amorphous indium zinc oxide with an atomic In:Zn ratio of 5:1, In atom (neighbours O at 2.03, 2.18, 2.22, 2.24, 2.24 and 2.32 Å; nearest metal In at 3.19 Å; 2.56 Å from the defect) at interstitial H (charge +1; as a hydroxyl; nearest metals Zn at 2.5 Å, In at 2.6 Å, In at 2.7 Å, In at 2.9 Å and In at 3.1 Å); LAK on r²SCAN geometries (remark: such values missed their lab check, which had only other elements; a learned potential made the glass); C_Q (e²qQ/h) of ¹¹⁵In: -246 MHz; electric-field-gradient (EFG) asymmetry η: 0.15
AlMo3 (Pm-3n), vacancy-assisted Cd migration, on Mo's site, paired with a vacancy of Mo; r²SCAN (remark: this method missed its lab check; an upper bound); activation energy for diffusion with a frozen-in vacancy concentration: 2.43 eV
solid Al2Mg(acac)4(OiPr)4, molecular crystal, space group Ccce, 2 formula units per primitive cell; rev-vdW-DF2; D_calc: 1.250 g/cc; min(a, b, c): 14.468 Å; second-smallest lattice parameter, median(a, b, c): 15.008 Å; largest lattice constant: 17.396 Å
IrO2 (P42/mnm), dissolved Zn, rich limits set by the pure elements or spontaneous vacancies, ignoring other compounds; RPBE on r²SCAN geometries (remark: the same calculation in r2SCAN missed its lab check; this route is in doubt); activation energy for Ir-vacancy-mediated diffusion at equilibrium under Ir-rich conditions, referenced to the most stable site: 5.88 eV; O-rich equilibrium activation enthalpy of diffusion via V_Ir, with its most stable site as the zero of energy: 4.05 eV